Computed values

Y$_3$Ru (space group Pnma), r2SCAN-relaxed structure, c < a < b / r²SCAN / areal ballistic conductance for transport normal to the (111) plane 0.210 ×10¹⁵ S/m²
B2 AuCd, r2SCAN-relaxed structure / r²SCAN (remark: the lattice has imaginary phonons at 295 K in one or more functionals) / areal ballistic conductance for transport normal to the (001) plane 0.814 ×10¹⁵ S/m² / areal ballistic conductance for transport normal to the (110) plane 0.795 ×10¹⁵ S/m² / areal ballistic conductance for transport normal to the (111) plane 0.827 ×10¹⁵ S/m²
BaSi2 (space group P6/mmm), r2SCAN structure / PBEsol (remark: the lattice has imaginary phonons at 295 K in one or more functionals) / areal ballistic conductance for transport normal to the (0001) plane 0.346 ×10¹⁵ S/m² / areal ballistic conductance for transport normal to the (10$\bar{1}$0) plane 0.711 ×10¹⁵ S/m² / areal ballistic conductance for transport normal to the (11$\bar{2}$0) plane 0.715 ×10¹⁵ S/m² / areal ballistic conductance for transport normal to the (10$\bar{1}$1) plane 0.624 ×10¹⁵ S/m²
Al3Ni (space group Pnma) / r²SCAN with spin–orbit coupling (remark: not checked against measurements) / areal ballistic conductance for transport normal to the (001) plane 0.479 ×10¹⁵ S/m² / areal ballistic conductance for transport normal to the (100) plane 0.429 ×10¹⁵ S/m² / areal ballistic conductance for transport normal to the (010) plane 0.541 ×10¹⁵ S/m² / areal ballistic conductance for transport normal to the (110) plane 0.495 ×10¹⁵ S/m² / areal ballistic conductance for transport normal to the (101) plane 0.461 ×10¹⁵ S/m² / areal ballistic conductance for transport normal to the (011) plane 0.493 ×10¹⁵ S/m²
KCu$_2$Se$_2$ (space group I4/mmm), r2SCAN-relaxed structure / HSE06 / areal ballistic conductance for transport normal to the (001) plane 0.0971 ×10¹⁵ S/m² / areal ballistic conductance for transport normal to the (100) plane 0.366 ×10¹⁵ S/m² / areal ballistic conductance for transport normal to the (110) plane 0.380 ×10¹⁵ S/m² / areal ballistic conductance for transport normal to the (101) plane 0.355 ×10¹⁵ S/m² / areal ballistic conductance for transport normal to the (111) plane 0.374 ×10¹⁵ S/m²
LuNiAl$_4$ (space group Cmcm), r2SCAN-optimized geometry with lattice parameters a < c < b / HSE06 / areal ballistic conductance for transport normal to the (111) plane 0.539 ×10¹⁵ S/m²
YOsB$_4$ (space group Pbam), r2SCAN-relaxed structure, c < a < b / r²SCAN with spin–orbit coupling / areal ballistic conductance for transport normal to the (111) plane 0.229 ×10¹⁵ S/m²
CaAuGa (space group Pnma), r²SCAN geometry, b < a < c setting / HSE06 / areal ballistic conductance for transport normal to the (001) plane 0.430 ×10¹⁵ S/m² / areal ballistic conductance for transport normal to the (100) plane 0.299 ×10¹⁵ S/m² / areal ballistic conductance for transport normal to the (010) plane 0.426 ×10¹⁵ S/m² / areal ballistic conductance for transport normal to the (110) plane 0.390 ×10¹⁵ S/m² / areal ballistic conductance for transport normal to the (101) plane 0.390 ×10¹⁵ S/m² / areal ballistic conductance for transport normal to the (011) plane 0.450 ×10¹⁵ S/m²
Ni$_5$Ga$_3$ (space group Cmmm), r2SCAN-relaxed structure, c < a < b / HSE06 / areal ballistic conductance for transport normal to the (001) plane 0.550 ×10¹⁵ S/m² / areal ballistic conductance for transport normal to the (100) plane 0.667 ×10¹⁵ S/m² / areal ballistic conductance for transport normal to the (010) plane 0.485 ×10¹⁵ S/m² / areal ballistic conductance for transport normal to the (110) plane 0.586 ×10¹⁵ S/m² / areal ballistic conductance for transport normal to the (101) plane 0.578 ×10¹⁵ S/m² / areal ballistic conductance for transport normal to the (011) plane 0.557 ×10¹⁵ S/m²
TaPd2 (space group Immm), r2SCAN structure, axes a < b < c / LAK / areal ballistic conductance for transport normal to the (001) plane 0.492 ×10¹⁵ S/m² / areal ballistic conductance for transport normal to the (100) plane 0.910 ×10¹⁵ S/m² / areal ballistic conductance for transport normal to the (010) plane 0.881 ×10¹⁵ S/m² / areal ballistic conductance for transport normal to the (110) plane 0.893 ×10¹⁵ S/m² / areal ballistic conductance for transport normal to the (101) plane 0.895 ×10¹⁵ S/m² / areal ballistic conductance for transport normal to the (011) plane 0.828 ×10¹⁵ S/m²
Y$_3$Ge$_5$ (space group Fdd2), r2SCAN-optimized geometry with lattice parameters a < c < b / LAK / areal ballistic conductance for transport normal to the (001) plane 0.151 ×10¹⁵ S/m² / areal ballistic conductance for transport normal to the (100) plane 0.220 ×10¹⁵ S/m² / areal ballistic conductance for transport normal to the (010) plane 0.324 ×10¹⁵ S/m² / areal ballistic conductance for transport normal to the (110) plane 0.237 ×10¹⁵ S/m² / areal ballistic conductance for transport normal to the (101) plane 0.221 ×10¹⁵ S/m² / areal ballistic conductance for transport normal to the (011) plane 0.248 ×10¹⁵ S/m²
hexagonal close-packed Tl, r2SCAN-relaxed structure / r²SCAN with spin–orbit coupling / areal ballistic conductance for transport normal to the (0001) plane 0.708 ×10¹⁵ S/m² / areal ballistic conductance for transport normal to the (10$\bar{1}$0) plane 0.517 ×10¹⁵ S/m² / areal ballistic conductance for transport normal to the (11$\bar{2}$0) plane 0.483 ×10¹⁵ S/m² / areal ballistic conductance for transport normal to the (10$\bar{1}$1) plane 0.574 ×10¹⁵ S/m²
antifluorite Rh$_2$As, r2SCAN-relaxed structure / HSE06 / areal ballistic conductance for transport normal to the (001) plane 0.745 ×10¹⁵ S/m² / areal ballistic conductance for transport normal to the (110) plane 0.710 ×10¹⁵ S/m² / areal ballistic conductance for transport normal to the (111) plane 0.724 ×10¹⁵ S/m²
SrPtIn$_4$ (space group Cmcm), r2SCAN-optimized geometry with lattice parameters a < c < b / HSE06 / areal ballistic conductance for transport normal to the (001) plane 0.405 ×10¹⁵ S/m² / areal ballistic conductance for transport normal to the (100) plane 0.496 ×10¹⁵ S/m² / areal ballistic conductance for transport normal to the (010) plane 0.329 ×10¹⁵ S/m² / areal ballistic conductance for transport normal to the (110) plane 0.487 ×10¹⁵ S/m² / areal ballistic conductance for transport normal to the (101) plane 0.471 ×10¹⁵ S/m² / areal ballistic conductance for transport normal to the (011) plane 0.407 ×10¹⁵ S/m²
6H-CaAlSi (space group P6$_3$/mmc), r2SCAN-relaxed structure / PBEsol / areal ballistic conductance for transport normal to the (0001) plane 0.200 ×10¹⁵ S/m² / areal ballistic conductance for transport normal to the (10$\bar{1}$0) plane 0.401 ×10¹⁵ S/m² / areal ballistic conductance for transport normal to the (11$\bar{2}$0) plane 0.399 ×10¹⁵ S/m² / areal ballistic conductance for transport normal to the (10$\bar{1}$1) plane 0.400 ×10¹⁵ S/m²
Hf$_2$In$_5$ (space group P4/mbm), r2SCAN-relaxed structure / r²SCAN with spin–orbit coupling / areal ballistic conductance for transport normal to the (001) plane 0.546 ×10¹⁵ S/m² / areal ballistic conductance for transport normal to the (100) plane 0.206 ×10¹⁵ S/m² / areal ballistic conductance for transport normal to the (110) plane 0.196 ×10¹⁵ S/m² / areal ballistic conductance for transport normal to the (101) plane 0.528 ×10¹⁵ S/m² / areal ballistic conductance for transport normal to the (111) plane 0.511 ×10¹⁵ S/m²
CaGa2 (space group P63/mmc), r2SCAN structure / PBEsol / areal ballistic conductance for transport normal to the (0001) plane 0.0883 ×10¹⁵ S/m² / areal ballistic conductance for transport normal to the (10$\bar{1}$0) plane 0.147 ×10¹⁵ S/m² / areal ballistic conductance for transport normal to the (11$\bar{2}$0) plane 0.149 ×10¹⁵ S/m² / areal ballistic conductance for transport normal to the (10$\bar{1}$1) plane 0.138 ×10¹⁵ S/m²
Lu$_3$Ru (space group Pnma), r2SCAN-relaxed structure, c < a < b / HSE06 / areal ballistic conductance for transport normal to the (111) plane 0.176 ×10¹⁵ S/m²
LaPdSn (space group P-62m), r2SCAN structure / r²SCAN with spin–orbit coupling / areal ballistic conductance for transport normal to the (0001) plane 0.223 ×10¹⁵ S/m² / areal ballistic conductance for transport normal to the (10$\bar{1}$0) plane 0.106 ×10¹⁵ S/m² / areal ballistic conductance for transport normal to the (11$\bar{2}$0) plane 0.106 ×10¹⁵ S/m² / areal ballistic conductance for transport normal to the (10$\bar{1}$1) plane 0.210 ×10¹⁵ S/m²
LaAu (space group Cmcm), r2SCAN-optimized geometry with lattice parameters a < c < b / HSE06 / areal ballistic conductance for transport normal to the (001) plane 0.383 ×10¹⁵ S/m² / areal ballistic conductance for transport normal to the (100) plane 0.434 ×10¹⁵ S/m² / areal ballistic conductance for transport normal to the (010) plane 0.413 ×10¹⁵ S/m² / areal ballistic conductance for transport normal to the (110) plane 0.442 ×10¹⁵ S/m² / areal ballistic conductance for transport normal to the (101) plane 0.446 ×10¹⁵ S/m² / areal ballistic conductance for transport normal to the (011) plane 0.387 ×10¹⁵ S/m²
YPdGe (space group Imm2), r2SCAN-optimized geometry with lattice parameters a < c < b / LAK / areal ballistic conductance for transport normal to the (001) plane 0.211 ×10¹⁵ S/m² / areal ballistic conductance for transport normal to the (100) plane 0.419 ×10¹⁵ S/m² / areal ballistic conductance for transport normal to the (010) plane 0.201 ×10¹⁵ S/m² / areal ballistic conductance for transport normal to the (110) plane 0.413 ×10¹⁵ S/m² / areal ballistic conductance for transport normal to the (101) plane 0.380 ×10¹⁵ S/m² / areal ballistic conductance for transport normal to the (011) plane 0.214 ×10¹⁵ S/m²
TiOsP (space group P$\bar{6}$2m), r2SCAN-relaxed structure / PBEsol / areal ballistic conductance for transport normal to the (0001) plane 0.767 ×10¹⁵ S/m² / areal ballistic conductance for transport normal to the (10$\bar{1}$0) plane 0.321 ×10¹⁵ S/m² / areal ballistic conductance for transport normal to the (11$\bar{2}$0) plane 0.314 ×10¹⁵ S/m² / areal ballistic conductance for transport normal to the (10$\bar{1}$1) plane 0.659 ×10¹⁵ S/m²
B19 MoIr (space group Pmma) / RPBE (remark: not checked against measurements) / areal ballistic conductance for transport normal to the (111) plane 1.12 ×10¹⁵ S/m² / orientation-averaged ballistic conductance per unit area 1.08 ×10¹⁵ S/m²
Ta$_2$Be (space group I4/mcm) / TASK (remark: not checked against measurements) / areal ballistic conductance for transport normal to the (001) plane 0.690 ×10¹⁵ S/m² / areal ballistic conductance for transport normal to the (100) plane 0.534 ×10¹⁵ S/m² / areal ballistic conductance for transport normal to the (110) plane 0.551 ×10¹⁵ S/m² / areal ballistic conductance for transport normal to the (101) plane 0.660 ×10¹⁵ S/m² / areal ballistic conductance for transport normal to the (111) plane 0.640 ×10¹⁵ S/m² / orientation-averaged ballistic conductance per unit area 0.611 ×10¹⁵ S/m²
LuNi$_2$Ge$_2$ (space group I4/mmm) / r²SCAN (remark: not checked against measurements) / areal ballistic conductance for transport normal to the (001) plane 0.777 ×10¹⁵ S/m² / areal ballistic conductance for transport normal to the (100) plane 0.643 ×10¹⁵ S/m² / areal ballistic conductance for transport normal to the (110) plane 0.623 ×10¹⁵ S/m² / areal ballistic conductance for transport normal to the (101) plane 0.686 ×10¹⁵ S/m² / areal ballistic conductance for transport normal to the (111) plane 0.646 ×10¹⁵ S/m² / orientation-averaged ballistic conductance per unit area 0.702 ×10¹⁵ S/m²
Ta$_3$Ge (space group I$\bar{4}$), r2SCAN-relaxed structure / r²SCAN with spin–orbit coupling / areal ballistic conductance for transport normal to the (001) plane 0.160 ×10¹⁵ S/m² / areal ballistic conductance for transport normal to the (100) plane 0.180 ×10¹⁵ S/m² / areal ballistic conductance for transport normal to the (110) plane 0.180 ×10¹⁵ S/m² / areal ballistic conductance for transport normal to the (101) plane 0.165 ×10¹⁵ S/m² / areal ballistic conductance for transport normal to the (111) plane 0.169 ×10¹⁵ S/m²
γ-TiAl (space group P4/mmm) / PBEsol (remark: not checked against measurements) / areal ballistic conductance for transport normal to the (001) plane 0.739 ×10¹⁵ S/m² / areal ballistic conductance for transport normal to the (100) plane 0.884 ×10¹⁵ S/m² / areal ballistic conductance for transport normal to the (110) plane 0.892 ×10¹⁵ S/m² / areal ballistic conductance for transport normal to the (101) plane 0.884 ×10¹⁵ S/m² / areal ballistic conductance for transport normal to the (111) plane 0.890 ×10¹⁵ S/m² / orientation-averaged ballistic conductance per unit area 0.869 ×10¹⁵ S/m²
tetragonal MoSi$_2$ / RPBE (remark: not checked against measurements) / areal ballistic conductance for transport normal to the (001) plane 0.132 ×10¹⁵ S/m² / areal ballistic conductance for transport normal to the (100) plane 0.113 ×10¹⁵ S/m² / areal ballistic conductance for transport normal to the (110) plane 0.118 ×10¹⁵ S/m² / areal ballistic conductance for transport normal to the (101) plane 0.134 ×10¹⁵ S/m² / areal ballistic conductance for transport normal to the (111) plane 0.128 ×10¹⁵ S/m² / orientation-averaged ballistic conductance per unit area 0.136 ×10¹⁵ S/m²
Ni$_5$Al$_3$ (space group Cmmm), a < b setting / LAK (remark: not checked against measurements) / areal ballistic conductance for transport normal to the (001) plane 0.634 ×10¹⁵ S/m² / areal ballistic conductance for transport normal to the (100) plane 0.678 ×10¹⁵ S/m² / areal ballistic conductance for transport normal to the (010) plane 0.423 ×10¹⁵ S/m² / areal ballistic conductance for transport normal to the (110) plane 0.579 ×10¹⁵ S/m² / areal ballistic conductance for transport normal to the (101) plane 0.633 ×10¹⁵ S/m² / areal ballistic conductance for transport normal to the (011) plane 0.604 ×10¹⁵ S/m²
L12 NbRu$_3$ (space group Pm$\bar{3}$m), r2SCAN-relaxed structure / HSE06 / areal ballistic conductance for transport normal to the (001) plane 1.52 ×10¹⁵ S/m² / areal ballistic conductance for transport normal to the (110) plane 1.50 ×10¹⁵ S/m² / areal ballistic conductance for transport normal to the (111) plane 1.53 ×10¹⁵ S/m²
CsCl-type TiRe, r2SCAN-relaxed structure / r²SCAN / areal ballistic conductance for transport normal to the (001) plane 1.22 ×10¹⁵ S/m² / areal ballistic conductance for transport normal to the (110) plane 1.18 ×10¹⁵ S/m² / areal ballistic conductance for transport normal to the (111) plane 1.19 ×10¹⁵ S/m²
rock-salt ScSe (space group Fm-3m), r2SCAN structure / PBEsol (remark: the lattice has imaginary phonons at 295 K in one or more functionals) / areal ballistic conductance for transport normal to the (001) plane 0.707 ×10¹⁵ S/m² / areal ballistic conductance for transport normal to the (110) plane 0.795 ×10¹⁵ S/m² / areal ballistic conductance for transport normal to the (111) plane 0.836 ×10¹⁵ S/m²